{"compound": "WNbS2Se2", "system": "freestanding sheet, in-plane ε_xx = ε_yy = +4.5%", "method": "DFT-PBEsol", "mean distance to the nearest neighbour [Å]": 2.479, "height between the outermost atoms [Å]": 3.131, "shortest distance from S to its first shell of neighbours [Å]": 2.420, "longest distance from S to its first shell of neighbours [Å]": 2.505}
{"compound": "SnW3Se6Te2", "space_group": "P-6m2", "method": "rev-vdW-DF2", "density of states within about 0.4 eV of the Fermi level [states/eV per atom]": 0.253}
{"compound": "ZnMgO2", "space_group": "Pmm2", "system": "Pmm2 configuration", "method": "DFT-PBEsol", "formation energy [eV per atom]": -2.1}
{"compound": "Ba2FeNiO6", "space_group": "P4/mmm", "method": "SCAN", "magnetic moment [μB per atom]": 0.5}
{"compound": "WTe2", "system": "freestanding sheet, uniaxial strain of +0.8% in the sheet plane, transverse to the shortest primitive vector", "method": "CHGNet 0.3.0 (machine-learned potential)", "lowest optical phonon at the zone centre (negative if imaginary) [cm⁻¹]": 85.11}
{"compound": "SnS2", "system": "sheet", "method": "DFT-PBE", "ionization energy [eV]": 6.8}
{"compound": "Al2YLaO6", "space_group": "P4/mmm", "system": "+0.75% shear deformation between [110] and [001]", "method": "vdW-DF-cx", "electron effective mass [electron masses]": 0.50}
{"compound": "ScGe2NbO6", "space_group": "Amm2", "system": "-3% biaxial strain in the (001) plane", "method": "DFT-PBEsol", "energy relative to the unstrained cell [meV/atom]": 15.80, "mean in-plane stress, positive in tension [GPa]": -6.372}
{"compound": "IrTiO3", "space_group": "R3c", "method": "SCAN", "magnetic moment [μB per atom]": 0.2}
{"compound": "W2HfN3", "space_group": "P-3m1", "system": "P = 16 GPa", "method": "DFT-PBE", "change in volume [%]": -4.404}
{"compound": "In2BAs3", "space_group": "P3m1", "method": "DFT-PBE", "density [g/cm³]": 5.300, "mean distance to the nearest neighbour [Å]": 2.388, "lattice constant a [Å]": 4.068, "lattice constant c [Å]": 10.17, "mean distance from the B site to its 4 nearest neighbours [Å]": 2.337}
{"compound": "GaAlN2", "space_group": "P3m1", "system": "-0.5% biaxial strain in the (0001) plane", "method": "CHGNet 0.3.0 (machine-learned potential)", "volume [Å³ per atom]": 11}